First-principles data

Task: estimate the RPBE-D3//r²SCAN+rVV10 result for CoCp2 adsorbed on bare Si0.5Ge0.5(100), with buckled dimers (p(2×2)) (0.82 intact molecules per nm²) (remark: the same calculation in r2SCAN+rVV10 missed its lab check; partly dissociated, with a bond stretched by over 18%; one random arrangement of the alloy).
Answer: Ead (negative values indicate attraction to the surface) -1.47 eV

Task: estimate the r²SCAN on HSE06 geometries result for a W substitutional on Hf in monoclinic HfO2 (charge -1, spin 3/2, about C1 symmetry, nucleus: Hf with 7 O at 2.04 to 2.24 Å, 3.41 Å from the atom with the most spin).
Answer: spin-up minus spin-down electron count in the atom's Voronoi cell 0.007 electrons

Q: What does LAK + Boltzmann transport with a constant relaxation time give for hexagonal WC (crystal structure from r2SCAN) (remark: the same calculation in r2SCAN missed its lab check on Hall coefficients for a constant mean free path)?
A: The ordinary RH (B ∥ a, B → 0, 295 K) is 19.7 ×10⁻¹⁰ m³/C, the ordinary Hall coefficient R0 in the low-field limit (T = 295 K, H ∥ c, negative for electrons) is 22.2 ×10⁻¹⁰ m³/C and the directional mean of the ordinary Hall coefficient for ωcτ ≪ 1 at 295 K (RH < 0 for electrons) is 20.5 ×10⁻¹⁰ m³/C.

Task: estimate the r²SCAN-D4//ωB97X-D3(BJ) result for gaseous OsS (name: osmium monosulfide) (remark: not checked against measurements; a ground state's spin is unsure).
Answer: adiabatic ionization energy 8.06 eV

Q: What does optB88-vdW//rev-vdW-DF2 give for O atom transfer from adsorbed CH3O to the Si-terminated NiSi2(111) surface, leaving CH3* (remark: not checked against measurements)?
A: The ΔE_rxn (species adsorbed separately) is -0.24 eV.

Task: estimate the HSE result for F_i in a supercell of m-HfO2(001) between Ti3AlC(001) electrode slabs (monoclinic HfO2 side of interface 1, 7.6 Å from the outer electrode plane, sheet density 7.5×10¹³ cm⁻²) (remark: one site in one model; the defect moves or rebonds away from this site; run without spin).
Answer: electrons donated by the defect to the electrode (Bader) -0.29, shortest bond distance from the F atom, to a neighboring Hf 2.13 Å and atoms-in-molecules (AIM) net charge on the fluorine atom -0.81 e

Task: estimate the HSE result for near-interface Si dangling bond (back bonds: 2 Si, 1 O) in a HfO2/SiO2/Si(001) stack (d = 0.6 Å into Si, interface 1: upper Si(001)/SiO2) (remark: one site in one model; shallow levels aren't counted).
Answer: stable charge state at the Si VBM 1 e and stable charge state at the Si CBM 0.00 e

Q: What does transition-state theory on rev-vdW-DF2//r²SCAN+rVV10 give for bis(tert-butylimido)bis(dimethylamido)molybdenum adsorbed on bare W(110) (1.48 nm² cell, gas at 10 Pa) (remark: this method missed its lab check on desorption)?
A: The log10 of the equilibrium fractional coverage by the intact molecule at 250 °C, ignoring reactions is 0.0.

Q: What does DD-r²SCAN give for Fe on In's site in zinc-blende InP in F-43m (net spin 5 μB at charge 0 and 4 μB at charge -1) (remark: this level is far from its measurements; such values missed their lab check)?
A: The vertical emission energy for recombination of a conduction band electron with the defect in charge state 0 is 0.55 eV, the vertical photoionization energy for electron emission from charge state -1 is 0.77 eV, the vertical photoluminescence energy for hole capture at charge -1 is 0.71 eV and the vertical photoionization energy for hole emission from charge state 0 is 0.93 eV.

Q: What does PBEsol on rescaled r²SCAN geometries give for a free-standing 0.43 nm diameter [110] nanowire of NbAs in I41md, #109 (wire stoichiometry Nb2As2, 4 atoms in the 1D unit cell) (remark: not checked against measurements)?
A: The energy per atom relative to the bulk crystal at 0 K is 1.956 eV atom⁻¹ and the (E − E_bulk)/A at 0 K (A the nominal surface area) is 1.93 J/m2.

Task: estimate the scalar-relativistic r²SCAN result for an isolated Kr⁰–Pt⁰ atom pair (most stable electronic state found within the spin-unrestricted approach).
Answer: expectation value of S² at a separation of 1.4 Å 0.00, expectation value of S² at a separation of 1.5 Å 0.00, expectation value of S² at a separation of 1.6 Å 0.00, expectation value of S² at a separation of 1.8 Å 0.00, expectation value of S² at a separation of 2 Å 0.00 and expectation value of S² at a separation of 2.2 Å 0.00

Task: estimate the ωB97X-D3(BJ) result for gaseous TeF2 (name: tellurium difluoride).
Answer: centre-to-ligand Te–F distance 1.891 Å and ∠F–Te–F 95 deg